First-principles data

According to LDA, WVC [I-4m2] has an atomic volume of 11.4 Å^3/atom.